HSEsol predicts that Co3RhSi4 (#146) ((0001)-plane biaxial strain: +2.4%) has a calculated band gap of 0.00 eV.

r2SCAN predicts that Zr2LaKO6 (#25) has a volume of 14.2 Å³/atom.

MACE-MPA-0+D3(BJ) (machine-learned potential) gives TiPBr (#156) ((0001)-plane biaxial strain: -1%) a volume of 22.4 Å³/atom.

PW91 gives BTO (#38) a calculated smallest direct gap of 2.514 eV. In the lab, BaTiO3 (P4mm) shows a smallest direct gap of 3.05 eV (298 K, optical absorption).

MACE-MPA-0 (machine-learned potential) predicts that AlAgOSe (#25) (remark: doubtful: it includes the strain energy of another functional's geometry) has a formation energy of -0.94 eV/atom.

PBE gives Zn2PbGeO6 (R3) (remark: doubtful: the gap is so narrow that the bands may be inverted) a hole mass (harmonic mean over directions) of 2.205 m_e.

PET-MAD-S 1.6+D3(BJ) (machine-learned potential) predicts that SrNa4Se2F2 (#123) has a volume of 26.1 Å³/atom.

SevenNet-l3i5 (machine-learned potential) predicts that TiSiC2 (#160) has a shear modulus (Hill average) of 60.62 GPa, a Young's modulus (Hill average) of 161.3 GPa, an elastic constant C11 of 281.9 GPa, an elastic constant C12 of 102.9 GPa, an elastic constant C13 of 94.85 GPa and an elastic constant C33 of 280.4 GPa.